Simulation summary

crystal, symmetry, system, theory, remark, ¹⁹³Ir isotropic hyperfine parameter a [MHz]
zinc blende gallium monoarsenide, -, "Ir incorporated on the Ga sublattice (Ir_{Ga}), charge 0, spin 1, about Cs symmetry, nucleus: Ir with 4 As at 2.38 to 2.41 Å, part of the defect and with the most spin", HSE06, "transition-metal guests' couplings missed their lab check; the ground state is unsure; much of the isotropic part may be the PAW potential's error; the PAW potential made test molecules' isotropic parts too large; the orbital term is left out, and may be large; the isotropic part lacks core polarization; in a test radical the isotropic part was over 25% off the all-electron value", -36.3
zinc-blende SiGe, F-43m, "Ir on Si's site, an ordered alloy, charge 0, spin 1/2, about C3v symmetry, nucleus: Ir with 4 Ge at 2.38 to 2.39 Å, part of the defect and with the most spin", HSE06, "transition-metal guests' couplings missed their lab check; much of the isotropic part may be the PAW potential's error; the PAW potential made test molecules' isotropic parts too large; the orbital term is left out, and may be large; the isotropic part lacks core polarization; in a test radical the isotropic part was over 25% off the all-electron value", -13.8
beta-trisilicon tetranitride, "P6_3/m, No. 176", "interstitial Ir atom (Ir_{i}), charge -2, spin 1/2, about C3h symmetry, nucleus: Ir with 3 Si at 2.45 Å and 3 N at 2.57 Å, part of the defect and with the most spin", DD-PBE0 on HSE06 geometries, "transition-metal guests' couplings missed their lab check; this charge is never the stable one; much of the isotropic part may be the PAW potential's error; the PAW potential made test molecules' isotropic parts too large; the orbital term is left out, and may be large; the isotropic part lacks core polarization", 2088